According to GFN1-xTB (tight binding), Al5InAs6 in P31m, trigonal has an energy of mixing from InAs and AlAs in the P3m1 structure of -151.4 meV/atom.
According to PBE+D3(BJ), a two-dimensional structure of SiS2 (silicon(IV) sulfide) in P2_1/c, monoclinic (2-layer) has a mean distance to the nearest neighbour of 2.139 Å, a height between the outermost atoms of 9.196 Å and a mean spacing of the layers of 6.048 Å.
At the DFT (LDA) level, KLi4TaO5 in P-1, triclinic (remark: doubtful) shows a mean distance from Ta to its 5 nearest neighbours of 1.947 Å.
According to DFT (r2SCAN), In2Ga2AlAs5 in R3m, rhombohedral has a mean electron mass of 0.05 electron masses.
According to PBE0, Sc2YInO6 in R3, rhombohedral has a theoretical widest gap near the Fermi level of 6.325 eV and a theoretical gap between filled and empty levels of 6.325 eV.
According to rev-vdW-DF2, Te replacing Se (site 4 of 4) in a sheet of GeSb2Se4 (1 in every 16 substituted) (remark: doubtful) has an ionization potential of 4.8 eV.
At the DFT-PBEsol level, LaBi3Al4O12 in Im-3m, cubic shows an energy of formation of -2.5 eV per atom.
At the DFT (LDA) level, a neutral Sn monovacancy in SnSi2CGe2 in P3m1, trigonal (24-atom supercell) shows a net spin moment of the cell of 0.000 μB and a largest spin moment on one atom of 0.000 μB.
According to SCAN, a two-dimensional structure of BiSb3Se3Te3 in Cm, monoclinic (1-layer slab) has an electron affinity of 4.6 eV.
At the HSE06@PBE level, the (100) facet of GaAl2N2As in P2_1, monoclinic (film thickness 15.5 Å) shows a theoretical band gap of 2.5 eV.
At the rSCAN level, the (11-20) facet of hexagonal-diamond germanium (4.0 Å thick hydrogen-passivated film) shows an ionization potential of 5.6 eV.
At the DFT-PBE level, Ag2FeNi3O8 in R-3m, rhombohedral (remark: doubtful) shows a volume of 11 Å³ per atom.
At the SevenNet-0 (machine-learned potential) level, the (11-20) facet of LiYGa4 in P-6m2, hexagonal (film thickness 4.4 Å) shows a surface energy of 0.8 J/m².
According to DFT-PBE, Sn2Si3CGe4 in Cm, monoclinic has a lattice constant a of 20.66 Å, a lattice constant b of 3.903 Å, a lattice constant c of 5.588 Å, a density of 4.761 g/cm³, a mean distance to the nearest neighbour of 2.293 Å and a β of the conventional cell of 105.0 °.
At the PET-OMat-S (machine-learned potential) level, ZrSn3AsTe7 in R-3m (middle pair) shows an interaction energy of the pair (negative for attraction) of -0.043 eV.
According to DFT-PBEsol, a neutral Ir monovacancy in IrCu7 in P4/mmm, tetragonal (Cu-rich limit, 32-atom supercell) has a defect formation energy of 1.3 eV.
According to WC, Pb replacing Cr in CdCr2Se4 (cadmium selenochromite) in I4_1/amd, tetragonal (1 in every 8 substituted) (remark: doubtful: it includes the strain energy of another functional's geometry) has a substitution energy of 0.9 eV.
According to PET-OMAD-S (machine-learned potential), Sn2Ge3SeTe4 in Cm (remark: without LO-TO splitting) has a top optical phonon of 164 cm⁻¹.
At the DFT-PBE level, a neutral Ti vacancy in TiTaC2 in R-3m (28-atom cell, from the pure elements) (remark: doubtful: it includes the strain energy of another functional's geometry) shows a defect formation energy of 6.3 eV.
According to DFT-PBE, the (110) facet of MnNiAgGa in P4mm, tetragonal (film thickness 4.0 Å) has a work function of 4.3 eV.
At the DFT-PBE level, Sc2InN3 in I4/mmm, tetragonal shows a lattice constant a of 3.230 Å, a lattice constant c of 13.82 Å, a density of 5.686 g/cm³, a mean distance to the nearest neighbour of 2.234 Å and a mean distance from In to its 6 nearest neighbours of 2.314 Å.
According to PET-OMat-S (machine-learned potential), FeCoNi2 in P4mm, tetragonal has an energy of formation of 0.0 eV per atom.
According to DFT-PBEsol, Ti replacing vanadium in MnVO4 in Cmmm, orthorhombic (dopant: Ti, 25%) (remark: doubtful) has a density of states within about 0.4 eV of the Fermi level of 0.359 states/eV per atom and a spin polarisation near the Fermi level of -12.03 %.
At the optB88-vdW level, the (001) surface of HfMo2Si6 in C222 (19.5 Å film) (remark: doubtful: it includes the strain energy of another functional's geometry) shows a surface energy of 2.1 J/m².